Computed values

* Fe3Ni2 (C2/m), +1.2% biaxial strain in the (100) plane: DFT (PBEsol) (remark: doubtful: the cells may differ in a second way, such as a distortion that only some of them made, so their differences needn't come from the stated change) mean distance to the nearest neighbour 2.365 Å, shortest distance from Ni to its first shell of neighbours 2.326 Å, longest distance from Ni to its first shell of neighbours 3.099 Å, strain normal to the (100) plane -1.690 %
* Sc₂Se₂Te, two-dimensional (2D) nanosheet, in-plane strain: +0.75%, biaxial: DFT (PBE) mean distance to the nearest neighbour 2.760 Å, height between the outermost atoms 6.430 Å, shortest distance from Sc to its first shell of neighbours 2.635 Å, longest distance from Sc to its first shell of neighbours 2.899 Å
* PbGeS₂Se₂, two-dimensional (2D) nanosheet, in-plane strain: +0.8%, biaxial: DFT (PBE) mean distance to the nearest neighbour 2.566 Å, height between the outermost atoms 3.332 Å, shortest distance from Se to its first shell of neighbours 2.581 Å, longest distance from Se to its first shell of neighbours 2.823 Å
* SnSi4Ge5 (R3m), +2% biaxial strain in the (0001) plane, other dimensions held: DFT (PBEsol) mean distance to the nearest neighbour 2.434 Å, shortest distance from Si to its first shell of neighbours 2.396 Å, longest distance from Si to its first shell of neighbours 2.469 Å
* GeSiCSn (#160), sheared by +4.5% between the [11̄00] and [112̄0] axes: DFT (PBEsol) mean distance to the nearest neighbour 2.085 Å, shortest distance from Si to its first shell of neighbours 1.888 Å, longest distance from Si to its first shell of neighbours 1.888 Å
* CoZnO₂ (#156), +1.5% (0001) biaxial strain, out-of-plane dimension fixed: DFT (PBE) (remark: not the ground state) mean distance to the nearest neighbour 2.002 Å, shortest distance from O to its first shell of neighbours 1.998 Å, longest distance from O to its first shell of neighbours 2.024 Å
* cesium strontium chloride (CsSrCl₃) (#63), +1.5% (100) biaxial strain, out-of-plane dimension fixed: DFT (PBEsol) mean distance to the nearest neighbour 2.993 Å, shortest distance from Cl to its first shell of neighbours 2.870 Å, longest distance from Cl to its first shell of neighbours 2.898 Å
* Pt₃Ni₄Ge₃Si (#156), +1.6% (0001) biaxial strain, out-of-plane dimension fixed: DFT (r2SCAN) mean distance to the nearest neighbour 2.430 Å, shortest distance from Ni to its first shell of neighbours 2.318 Å, longest distance from Ni to its first shell of neighbours 2.874 Å
* Pt₃NiGe₂Si₂ (#6), uniaxial strain ∥ [001]: +2.4%, transverse dimensions constant: DFT (PBEsol) mean distance to the nearest neighbour 2.413 Å, shortest distance from Si to its first shell of neighbours 2.357 Å, longest distance from Si to its first shell of neighbours 2.863 Å
* Au₃Pd₅Sn₈ (#6), lattice parameters set to Au₃Cu₅Sn₈ values: DFT (PBEsol) mean distance to the nearest neighbour 2.643 Å, mean distance from the Pd site to its 8 nearest neighbours 2.692 Å
* Ge₂SbGaTe₅ (#156), +3% (0001) biaxial strain, out-of-plane dimension fixed: rev-vdW-DF2 mean distance to the nearest neighbour 2.968 Å, shortest distance from Ge to its first shell of neighbours 2.970 Å, longest distance from Ge to its first shell of neighbours 3.057 Å
* ordered Hf₀.₂₅Zr₀.₂₅Ti₀.₅S₂ (#6), -3.6% (001) biaxial strain, out-of-plane dimension fixed: DFT (PBEsol) mean distance to the nearest neighbour 2.426 Å, shortest distance from S to its first shell of neighbours 2.362 Å, longest distance from S to its first shell of neighbours 2.778 Å
* ZrSe (#225), lattice parameters set to TbSe values: DFT (PBEsol) mean distance to the nearest neighbour 2.870 Å, mean distance from the Zr site to its 6 nearest neighbours 2.870 Å
* SrPdO2 (P4/mmm), on the lattice of BaPdO2: DFT (PBEsol) mean distance to the nearest neighbour 2.224 Å, mean distance from the Sr site to its 8 nearest neighbours 2.778 Å
* ScAl2 (Fd-3m), on the lattice of YAl2: DFT (PBE) mean distance to the nearest neighbour 2.944 Å, mean distance from the Sc site to its 16 nearest neighbours 3.301 Å
* ordered Hf₀.₅Ti₀.₅O₂ (#47), sheared by +2.25% between the [100] and [001] axes: DFT (PBEsol) mean distance to the nearest neighbour 1.991 Å, shortest distance from Hf to its first shell of neighbours 2.021 Å, longest distance from Hf to its first shell of neighbours 2.082 Å
* NbMoN₂ (#25), -3.6% (001) biaxial strain, out-of-plane dimension fixed: DFT (PBEsol) mean distance to the nearest neighbour 2.125 Å, shortest distance from N to its first shell of neighbours 2.118 Å, longest distance from N to its first shell of neighbours 2.151 Å
* Ge3SiO8 (C2/m), +0.75% shear strain between [100] and [010]: DFT (PBEsol) mean distance to the nearest neighbour 1.825 Å, shortest distance from Ge to its first shell of neighbours 1.853 Å, longest distance from Ge to its first shell of neighbours 1.923 Å
* copper(II) selenide (CuSe) (#216), lattice parameters set to CuS values: DFT (PBEsol) mean distance to the nearest neighbour 2.221 Å, mean distance from the Se site to its 4 nearest neighbours 2.221 Å
* ordered Hf₀.₅Ti₀.₅Mo₀.₅W₀.₅O₄ (#47), +2% (100) biaxial strain, out-of-plane dimension fixed: DFT (PBE) mean distance to the nearest neighbour 2.038 Å, shortest distance from Mo to its first shell of neighbours 2.075 Å, longest distance from Mo to its first shell of neighbours 2.121 Å
* RbFeF4 (P4/mmm), +3% biaxial strain in the (001) plane, other dimensions held: DFT (r2SCAN) mean distance to the nearest neighbour 2.123 Å, shortest distance from Rb to its first shell of neighbours 3.126 Å, longest distance from Rb to its first shell of neighbours 3.126 Å
* In2GaAlO6 (Cm), +2.25% shear strain between [001] and [010]: DFT (PBEsol) mean distance to the nearest neighbour 1.916 Å, shortest distance from Ga to its first shell of neighbours 1.927 Å, longest distance from Ga to its first shell of neighbours 2.135 Å
* ordered ZnS₀.₆Te₀.₄ (#139), lattice parameters set to Sn₅S₃Te₂ values: DFT (LDA) (remark: doubtful: a control may not isolate what it is meant to, or may not be quite as described) mean distance to the nearest neighbour 2.310 Å, mean distance from the Zn site to its 6 nearest neighbours 2.859 Å
* Cs2AgInCl6 (P4/mmm), on the lattice of Cs2AgGaCl6: DFT (PBEsol) mean distance to the nearest neighbour 2.694 Å, mean distance from the In site to its 6 nearest neighbours 2.506 Å
* barium hydride iodide (BaHI) (#129), sheared by +2.25% between the [100] and [001] axes: DFT (LDA) mean distance to the nearest neighbour 2.886 Å, shortest distance from H to its first shell of neighbours 2.635 Å, longest distance from H to its first shell of neighbours 2.655 Å
* Ni₄Mg₃Si₃ (#6), lattice parameters set to Ni₄Cd₃Si₃ values: DFT (PBEsol) mean distance to the nearest neighbour 2.390 Å, mean distance from the Mg site to its 11 nearest neighbours 2.796 Å
* Fe₇Co₅Ni₂ (#10), +2% (001) biaxial strain, out-of-plane dimension fixed: DFT (PBEsol) mean distance to the nearest neighbour 2.435 Å, shortest distance from Co to its first shell of neighbours 2.406 Å, longest distance from Co to its first shell of neighbours 2.912 Å
* PtNi5Si3 (Amm2), +2.4% biaxial strain in the (001) plane, other dimensions held: DFT (PBEsol) mean distance to the nearest neighbour 2.317 Å
* CsGaRe2O6 (P4/mmm), -3% biaxial strain in the (001) plane, other dimensions held: DFT (PBEsol) mean distance to the nearest neighbour 1.974 Å, shortest distance from Ga to its first shell of neighbours 1.856 Å, longest distance from Ga to its first shell of neighbours 1.856 Å
* Ca₆PSbCl₆ (#123), lattice parameters set to Ca₆PAsCl₆ values: DFT (PBE) mean distance to the nearest neighbour 2.825 Å, mean distance from the Sb site to its 6 nearest neighbours 2.918 Å
* TiMo3Se4Te4 (P3m1), +2% biaxial strain in the (0001) plane, other dimensions held: PBE+D3(BJ) mean distance to the nearest neighbour 2.626 Å, shortest distance from Se to its first shell of neighbours 2.525 Å, longest distance from Se to its first shell of neighbours 2.574 Å
* ordered Sn₀.₅Si₀.₅O₂ (#65), sheared by +6.75% between the [100] and [010] axes: DFT (PBEsol) mean distance to the nearest neighbour 1.841 Å, shortest distance from Sn to its first shell of neighbours 2.021 Å, longest distance from Sn to its first shell of neighbours 2.085 Å